InSb2S4F, germanium atom occupying an antimony lattice site (5-fold site) in a sheet, 1 in 8 / r²SCAN (remark: doubtful) / ionization potential (IP) 5.68 eV
Ga5PAs3Sb (Imm2), (0 1 0) surface plane, 6.1 Å film / SCAN+rVV10 / ionization potential (IP) 4.86 eV
PbMn2Br6, ultrathin sheet / r²SCAN / ionization potential (IP) 6.70 eV
In3Ga2AsSb4 (Cm), (010) surface, 8.9 Å film / HSE06 / ionization potential (IP) 5.00 eV
In2TeSe (P63mc), ultrathin sheet, 1 layer / rev-vdW-DF2 (remark: doubtful) / ionization potential (IP) 5.82 eV
BaZnP, (010) film, about 12 Å thick (on the ordered crystal's own axes) / HSE06 (remark: doubtful: this k-mesh is coarse for a metal) / ionization potential (IP) 3.06 eV
Cs2CdAsH (P21/m), (0 1 0) surface plane, 6.7 Å film / PBEsol / ionization potential (IP) 2.32 eV
BeZnS2 (Pmc21), (010) surface, 6.3 Å film / mTASK / ionization potential (IP) 6.26 eV
Ga3B2NP4 (R3m), (11-20) surface plane, 6.9 Å film / optPBE-vdW / ionization potential (IP) 5.47 eV
copper(II) hexafluorozirconate (C2/m), (0 0 1) surface plane, 4.1 Å film / HSE06 (remark: doubtful) / ionization potential (IP) 11.08 eV
ScAlN2 (P4/nmm), (001) surface, 8.4 Å film / HSEsol / ionization potential (IP) 3.65 eV
RhGaSe3, sheet / r2SCAN+D3(BJ) / ionization potential (IP) 5.78 eV
SnGeTe2 (Cm), (0 1 0) surface plane, 10.7 Å film / HISS / ionization potential (IP) 4.86 eV
copper monoiodide (P-3m1), ultrathin sheet, 1 layer / HSE06+D3 / ionization potential (IP) 5.63 eV; vs lab value: CuI (F-43m): ionisation energy 6 eV (photoemission threshold)
LiCaCoH6 (F-43m), (1 1 0) surface plane, 9.4 Å film / vdW-DF-C09 / ionization potential (IP) 4.64 eV
NbMnCoGa (F-43m), (1 1 0) surface plane, 4.2 Å film / HSE06 (remark: doubtful) / ionization potential (IP) 4.56 eV